Computed values

At the r2SCAN meta-GGA level, Pd2PtGa in Fmmm shows an unscreened plasma energy of the conduction electrons of 4.17 eV, an unscreened plasma energy (minimum over polarisation directions) of 4.11 eV, an α_s (opaque sample) of 39 %, a T_vis of a 10 nm film of 17 %, a width of the photon-energy range with hyperbolic dispersion of 0.00 eV and a mean imaginary part of the interband dielectric function from 800 to 2500 nm of 36.
According to r2SCAN meta-GGA, HfTiPd4Zn2 in #123 has an unscreened plasma energy of the conduction electrons of 4.80 eV, a lowest bulk plasmon energy of 12.93 eV, a plasmonic quality factor −ε_1/ε_2 at 633 nm of 0.15, an α_s (opaque sample) of 42 %, a T_vis of a 10 nm film of 37 % and a width of the photon-energy range with hyperbolic dispersion of 0.00 eV.
According to r2SCAN meta-GGA, Sc5Co4Ru in #123 has an unscreened plasma energy of the conduction electrons of 2.92 eV, an unscreened plasma energy (minimum over polarisation directions) of 2.21 eV, a lowest bulk plasmon energy of 13.13 eV, an α_s (opaque sample) of 47 %, a T_vis of a 10 nm film of 24 % and a width of the photon-energy range with hyperbolic dispersion of 0.00 eV.
According to r2SCAN meta-GGA, ScGaAl in #194 has an unscreened plasma energy of the conduction electrons of 4.66 eV, an unscreened plasma energy (minimum over polarisation directions) of 3.89 eV, a lowest bulk plasmon energy of 15.05 eV, a plasmonic quality factor −ε_1/ε_2 at 633 nm of 0.04, an α_s (opaque sample) of 43 % and a T_vis of a 10 nm film of 25 %.